{"compound": "trigonal Hf2TeSe6", "space_group": "P-31m", "method": "rev-vdW-DF2", "theoretical minimum direct band gap [eV]": 1.402}
{"compound": "rhombohedral carbon dioxide", "space_group": "R-3c", "system": "at 3 GPa", "method": "DSH", "theoretical band gap E_g [eV]": 11.9}
{"compound": "cubic NiCu", "space_group": "Pm-3m", "system": "lattice parameters set to IrCu values", "method": "HSEsol", "theoretical band gap E_g [eV]": 0.0}
{"compound": "rhombohedral NaCu3S2", "space_group": "R-3m", "method": "optB88-vdW", "ΔE_f [eV per atom]": -0.4}
{"compound": "monoclinic Ca2LaYCu2Se6", "space_group": "Pm", "method": "SevenNet-l3i5 (machine-learned potential)", "bulk modulus K [GPa]": 47}
{"compound": "tetragonal Co2OS", "space_group": "I-42d", "method": "DFT-r2SCAN", "remark": "not the ground state; doubtful", "crystal density [g/cm³]": 5.673, "mean NN distance [angstrom]": 1.932, "lattice parameter a [angstrom]": 4.425, "c [angstrom]": 9.924, "average nearest-neighbor distance at the 2-coordinate Co site [angstrom]": 1.854}
{"compound": "cubic BaPtPb", "space_group": "P2_13", "system": "lattice parameters set to BaPtGe values", "method": "LAK", "remark": "doubtful: the average over energy may be far from the value at the Fermi level itself, and can even change the other way", "DOS within ~0.4 eV of E_F [states/eV per atom]": 0.294}
{"compound": "triclinic NiAg2Cu2Ir2", "space_group": "P1", "system": "ordered, space group P1, 46% unlike pairs", "method": "HSE12s", "DOS within ~0.4 eV of E_F [states/eV per atom]": 0.427}
{"compound": "rock-salt mercuric oxide", "system": "initial symmetry I4/mmm", "method": "RPA@r2SCAN", "remark": "doubtful: it includes the strain energy of another functional's geometry", "E − E_rocksalt [meV/atom]": -0.11}
{"compound": "Ta3NbRu4", "space_group": "I4/mmm", "system": "-1.6% uniaxial strain along [110]", "method": "DFT-r2SCAN", "lattice parameter a [angstrom]": 4.282, "c [angstrom]": 13.74, "crystal density [g/cm³]": 13.71, "mean NN distance [angstrom]": 2.708, "minimum distance from Ta to its nearest neighbors [angstrom]": 2.672, "distance from tantalum to the furthest atom in its first coordination sphere [angstrom]": 3.431}
{"compound": "orthorhombic MgCdZnHgS4", "space_group": "Pmm2", "method": "SCAN+rVV10", "mean atomic volume [Å3/atom]": 23}
{"compound": "YAgTe2", "space_group": "P-3m1", "method": "PET-OMat-S+D3(BJ) (machine-learned potential)", "C44 [GPa]": 20.88, "Poisson's ratio (Voigt–Reuss–Hill average)": 0.334, "longitudinal sound velocity v_l (polycrystalline) [km s⁻¹]": 3.494, "S-wave velocity of the polycrystalline material [km s⁻¹]": 1.746, "Debye temperature derived from elastic moduli [K]": 193.2}
{"compound": "monoclinic nickel monosilicide", "space_group": "C2/m", "method": "N12", "DOS within ~0.2 eV of E_F [states/eV per atom]": 0.320}
{"compound": "tetragonal ScTiFe2C", "space_group": "P4/mmm", "method": "DFT (LDA)", "DOS within ~0.2 eV of E_F [states/eV per atom]": 1.298}
{"compound": "monoclinic Sc5In2N7", "space_group": "C2/m", "system": "ordered, space group C2/m, 33% unlike pairs", "method": "r2SCAN+rVV10", "remark": "doubtful: it includes the strain energy of another functional's geometry", "energy per atom referenced to the C2/m-ordered phase with 38% unlike pairs [meV/atom]": -0.001}
{"compound": "TiFe2In", "space_group": "P4/mmm", "system": "spins parallel", "method": "WC", "DOS within ~0.4 eV of E_F [states/eV per atom]": 1.071, "degree of spin polarisation around E_F [%]": -43.07, "maximum spin magnetic moment on a single atom [μB]": 0.498}